{"formula": "amorphous S0.4Ge0.3Se0.3", "xc": "r2SCAN with HSE06's shift", "remark": "a learned potential made the glass; this method failed a lab check: Tauc gap, between like materials", "theoretical band gap energy by the Tauc method [eV]": 2.12}
{"formula": "amorphous Si0.6B0.3P0.1O1.9", "xc": "r2SCAN with HSE06's shift", "remark": "a learned potential made the glass", "theoretical band gap energy by the Tauc method [eV]": 8.07, "n at 633 nm": 1.480}
{"formula": "amorphous Ge0.21Sb0.15Te0.29Se0.35", "xc": "r2SCAN with HSE06's shift", "remark": "a learned potential made the glass; this method failed a lab check: Tauc gap, between like materials", "theoretical band gap energy by the Tauc method [eV]": 1.01}
{"formula": "amorphous Se0.8As0.2", "xc": "r2SCAN with HSE06's shift", "remark": "a learned potential made the glass; this method failed a lab check: Tauc gap, between like materials", "theoretical band gap energy by the Tauc method [eV]": 1.52}
{"formula": "amorphous Ge0.49Sb0.07Se0.31S0.13", "xc": "r2SCAN with HSE06's shift", "remark": "a learned potential made the glass; this method failed a lab check: Tauc gap, between like materials", "theoretical band gap energy by the Tauc method [eV]": 0.841}
{"formula": "amorphous Ag0.15Ge0.15Sb0.2Se0.5", "xc": "r2SCAN with HSE06's shift", "remark": "a learned potential made the glass; this method failed a lab check: Tauc gap, between like materials", "theoretical band gap energy by the Tauc method [eV]": 0.965}
{"formula": "amorphous Zr0.51Bi0.35La0.14O1.755", "xc": "r2SCAN with HSE06's shift", "remark": "a learned potential made the glass", "theoretical band gap energy by the Tauc method [eV]": 3.70, "n at 633 nm": 2.250}
{"formula": "amorphous Ge11Te50Se39", "xc": "r2SCAN with HSE06's shift", "remark": "a learned potential made the glass; this method failed a lab check: Tauc gap, between like materials", "theoretical band gap energy by the Tauc method [eV]": 0.891}